When the ZrAgZn2(110) surface (space group Fm-3m) (9.0 Å thick film) is calculated with DFT-HSE06, the density of states within about 0.2 eV of the Fermi energy is 0.390 states/eV per atom.
We ran DFT-r2SCAN on the (100) surface of CoPd2 (space group C2/m) (14.5 Å film) and found that its density of states within about 0.2 eV of the Fermi energy is 0.751 states/eV per atom, its spin polarization near E_F is -67.65 % and its largest local magnetic moment (spin contribution) is 2.274 μ_B.
When the LaPtAuAl2(100) surface (space group P4/nmm) (6.6 Å thick film) is calculated with DFT-HSE06, the density of states within about 0.2 eV of the Fermi energy is 0.575 states/eV per atom.
When the (11-20) surface of LaRhCuZn (space group R3m) (4.3 Å film) is calculated with DFT-HSE06 (remark: doubtful), the density of states within about 0.2 eV of the Fermi energy is 0.508 states/eV per atom.
When the (100) surface of YIr2P2 (space group P4/nmm) (6.1 Å film) is calculated with DFT-r2SCAN, the density of states within about 0.2 eV of the Fermi energy is 0.486 states/eV per atom.
We ran DFT-r2SCAN on the hcp aluminium(10-11) surface (19.6 Å thick film) and found that its density of states within about 0.2 eV of the Fermi energy is 0.376 states/eV per atom.
When the Ca2LaZn2Ga2(11-20) surface (space group R-3m) (8.8 Å thick film) is calculated with DFT-r2SCAN, the density of states within about 0.2 eV of the Fermi energy is 0.587 states/eV per atom.
We ran WC on the La3P2(11-20) surface (space group R-3m) (4.1 Å thick film) and found that its density of states within about 0.2 eV of the Fermi energy is 1.374 states/eV per atom.
We ran optB88-vdW on the Ti2VSi2Ge(010) surface (space group Cmmm) (6.4 Å thick film) and found that its density of states within about 0.2 eV of the Fermi energy is 0.716 states/eV per atom, its spin polarization near E_F is -6.07 % and its largest local magnetic moment (spin contribution) is 0.800 μ_B.
We ran HSEsol on the Nb2VMo(110) surface (space group F-43m) (4.5 Å thick film) and found that its density of states within about 0.2 eV of the Fermi energy is 1.083 states/eV per atom.
We ran DFT-PBEsol on a (11-20)-oriented film of VO (vanadium(II) oxide) (roughly 9 angstroms thick) (remark: doubtful) and found that its density of states within about 0.2 eV of the Fermi energy is 0.650 states/eV per atom, its spin polarization near E_F is 21.90 % and its largest local magnetic moment (spin contribution) is 1.062 μ_B.
We ran DFT-r2SCAN on the CaAu2Al(11-20) surface (space group R-3m) (4.5 Å thick film) (remark: doubtful) and found that its density of states within about 0.2 eV of the Fermi energy is 0.315 states/eV per atom.
We ran HSE12 on D03 Ta3W and found that its density of states within about 0.2 eV of the Fermi energy is 0.790 states/eV per atom and its average v_F is 7.746 10⁵ m/s.
When the Mg2CuNiGe2(010) surface (space group Ibam) (12.3 Å thick film) is calculated with DFT-HSE06, the density of states within about 0.2 eV of the Fermi energy is 0.420 states/eV per atom.
We ran DFT-r2SCAN on the Ni3Cu2Ga(100) surface (space group Cmmm) (3.7 Å thick film) and found that its density of states within about 0.2 eV of the Fermi energy is 0.794 states/eV per atom.
We ran optB86b-vdW on Ti2PdSi2 (space group P4/mbm) and found that its density of states within about 0.2 eV of the Fermi energy is 0.541 states/eV per atom.